Cu2WP2Cl2, neutral Cl vacancy in a sheet, 28-atom cell; r2SCAN; theoretical widest gap near the Fermi level 0.584 eV; theoretical gap between filled and empty levels 0.255 eV
MgTiO$_{3}$ (magnesium titanate) [C2/m, no. 12], P$_{O}$ (3-fold site), 1 out of 18; PBEsol; theoretical widest gap near the Fermi level 1.538 eV; theoretical gap between filled and empty levels 0.043 eV; vs experiment: undoped MgTiO3 (geikielite, R-3): band gap = 3.7 eV